Calculated properties

With r2SCAN, we obtain for ThUC2 (space group R-3m) a crystallographic density Dx of 12.15 g/cc, a formation energy with respect to competing phases of -17 meV atom⁻¹, an atomization energy per atom of 7.02 eV atom⁻¹ and a density of states at the Fermi energy of 0.46 per eV per atom.

Calculations on Mo3Zn2AlN (space group #227) with r2SCAN yield a crystallographic density Dx of 8.51 g/cc, an atomization energy per atom of 4.32 eV atom⁻¹ and a density of states at the Fermi energy of 0.186 per eV per atom.